First-principles data

According to r²SCAN+rVV10, monoclinic HfPbTl2S4 in No. 15 has an energy separation between the two highest valence bands of 0.70 eV.
At the r²SCAN+rVV10 level, triclinic C16H10O2S in No. 2 shows a Bader partial charge averaged over C sites of 0.08 e, a Bader partial charge averaged over H sites of 0.09 e, a Bader partial charge averaged over O sites of -1.16 e and a Bader partial charge averaged over S sites of 0.22 e.
At the r²SCAN+rVV10 shifted to the HSE06 gap level, tetragonal Cs4OAt2 in No. 139 shows a refractive index perpendicular to the c axis at 589 nm of 1.82 and a real part of the refractive index for E ∥ c at 589 nm of 1.90.
According to r²SCAN + spin-orbit coupling, C7H13Cl3HgN2 in Cc has a magnitude of the valence-band spin splitting of 16 meV, a coefficient α of the SOC-induced valence-band spin splitting of 0.06 eV Å and a spin-splitting energy ΔE (CB) of 0.00 meV.
At the r²SCAN+rVV10 level, orthorhombic LiH2I in No. 63 shows a shortest H–H distance of 0.75 angstrom and a closest Li–I contact distance of 2.78 angstrom.
According to r²SCAN, tetragonal InAgZr2 in No. 139 has a bulk modulus B of 98 GPa.
According to r²SCAN+rVV10, CsAuNpS3 in Cmcm has an electron effective mass mn* (density of states) of 6.2 m_0, a 300 K effective density of conduction-band states NC of 3.8e+20 per cm³, an energy difference from the first conduction band to the next with the same spin of 0.00 eV, an energy separation to the opposite-spin conduction band minimum of 0.77 eV, a mh of 2.0 m_0 and a valence-band density-of-states effective mass of 1.6 m_0.
At the HSE level, monoclinic La2SbO5F in No. 14 shows a calculated energy band gap of 5.64 eV.